Computed values

Within TASK, O vacancy with 2 added H atoms near the amorphous La2O3/amorphous SiO2 interface (d_int = 1.8 Å (in a-La2O3, from interface #1)) (remark: one site in one model; shallow levels aren't counted; the passivant doesn't stay bonded at the defect; the defect moves or rebonds away from this site; includes a wider rearrangement of the stack; a stable charge may be missing; its depth differs with its charge) is found to have an equilibrium charge state for EF = E_VBM of a-La2O3 of 4 e and an equilibrium charge state at EF = EC in a-La2O3 of 0.00 e.
substitutional La_Ta in the a-SiO2-based stack between TaN(001) electrodes, O excess 4.0 nm⁻² (site in the electrode's interface layer (interface 1), CN(N) = 5, CN(O) = 1, 8.0×10¹³ cm⁻²) was studied in LAK (remark: one site in one model; includes another atom's leaving its site; not checked against measurements), where its formation energy at the electrode's Fermi level (against double hcp La and bcc Ta) equals -2.43 eV.
Within r2SCAN+rVV10 on rescaled rev-vdW-DF2 geometries, substitutional Ti on one Si site 0.4 Å below the Si-terminated ZrSi2(021) surface (c shortest, b longest axis, Ti relaxes away from the substitutional position) (remark: the same calculation in rev-vdW-DF2 missed its lab check on pure metals) is found to have an energy to replace one silicon atom with titanium using the elemental solids as reservoirs of 1.40 eV and an impurity segregation energy, E(this site) − E(same site type 5.3 Å deep) of -0.55 eV.
Within PBEsol on HSE06 geometries, Mg on B's site next to Mg on B's site in BN [F-43m] (charge 0, spin 1, about C2v symmetry, nucleus: N with 4 B at 1.54 to 1.58 Å, 2.38 Å from the atom with the most spin, mean of 4 alike) (remark: probably depends on the cell's size; a mean over unlike nuclei or directions) is found to have a ¹⁴N isotropic hyperfine coupling constant of 1.10 MHz, a ¹⁴N anisotropic hyperfine constant b (A∥ = a + 2b) of 1.03 MHz, a ¹⁴N quadrupole coupling constant e²qQ/h of 0.39 MHz and a Voronoi spin population of the atom of 0.035 electrons.
A surface Rh atom (bonded to 9 Rh, and to O of the adsorbate; level with the adsorbate-free surface's top heavy atom; one of 3 alike) beside the adsorbed product of the step H2O → OH* + H* (H2O dissociates at a bond to H) on pristine Rh(111) (coverage = 1.01/nm2) was studied in PBEsol ΔSCF on r2SCAN+rVV10 geometries (remark: the product may have lower forms), where its Rh 3d5/2 binding energy (referenced to the Fermi level, calibrated to one measured line) equals 306.93 eV and its Rh 3d5/2 relative binding energy (substrate line set to zero) equals -0.29 eV.
Within optB88-vdW//rev-vdW-DF2, CH3N(CH)CH2(ads) → CH3N(CH)CH(ads) + H(ads) on the Pt(111) surface (remark: not checked against measurements) is found to have a ΔrE for separately adsorbed species of 0.13 eV.
Within DFT-r2SCAN, an O atom (bonded to 4 Zn; 3.85 Å from the defect) at interstitial H (charge -1; as a hydroxyl; nearest metals Zn at 2.3 Å, Zn at 2.5 Å, Zn at 2.5 Å, Zn at 2.6 Å and Zn at 2.9 Å) in non-crystalline In–Ga–Zn oxide with [In]:[Ga]:[Zn] = 1:1:4 (remark: not checked against measurements; a learned potential made the glass; metals trap two of the electrons, and in HSE06 such forms are almost never as stable as charge +1; includes a lasting rearrangement of the glass; without the cell's charged background, about 0.2 eV higher per unit of positive charge; with the core hole its sign may differ) is found to have an O 1s XPS binding energy shift (initial-state approximation) referenced to the mean of all O sites in the defect-free film of -0.33 eV and an initial-state ΔBE(O 1s) vs. the same atom without the defect of 0.02 eV.
Nb diffusion along the Σ7 (321)[-111] symmetric tilt grain boundary in bcc Mo was studied in DFT-PBEsol (remark: the same calculation in r2SCAN missed its lab check), where its segregation energy relative to the most stable site in bulk Mo (negative = favourable) equals -0.26 eV.
Within DFT-r2SCAN, N on S's site next to Ta on W's site in 2H-WS2 [P63/mmc] (2H polytype, at the measured lattice, charge -1, Cs symmetry, atom: the defect's N, with 2 W and 1 Ta as neighbours) is found to have an on-site IFC along the stiffest principal axis (rest of the lattice fixed) of 18.6 eV/Å², an on-site force constant along the intermediate principal axis (all other atoms fixed) of 18.1 eV/Å² and an on-site force constant along the softest direction (all other atoms fixed) of 16.3 eV/Å².
Within LAK on r2SCAN geometries, an In atom (bonded to 6 O at 2.10 to 2.35 Å) in a-In-Zn-O (cation ratio In:Zn = 2:1) (pristine structure from quench run 7) (remark: such values missed their lab check, which had only other elements; a learned potential made the glass) is found to have a ¹¹⁵In quadrupole coupling C_Q (eQV_zz/h) of -245 MHz.
an As dangling bond (backed by one As, one Ga and one In) near the interface of Al2O3 on As-terminated In0.5Ga0.5As(001) (1.4 Å into the In0.5Ga0.5As from interface 2, the lower As-terminated (001) face of In0.5Ga0.5As against Al2O3, total charge 0, reaction: As-H + HCl → As-Cl + H2) was studied in DFT-HSE06 (remark: one path at one site in one model; not checked against measurements), where its reaction energy for infinitely separated reactants and products equals 0.42 eV.
Within rev-vdW-DF2, Al(Me-amd)(C2H5)2 adsorbed on Al/Rh-terminated RhAl(110) (Me-amd: N,N'-dimethylacetamidinate) (remark: this method missed its lab check on binding energies) is found to have an adsorption Gibbs free energy ΔG_ads(T, p) at T = 200 °C and p = 10 Pa, harmonic approximation of -0.14 eV and an adsorption Gibbs free energy ΔG_ads(T, p) at T = 300 °C and p = 10 Pa, harmonic approximation of 0.21 eV.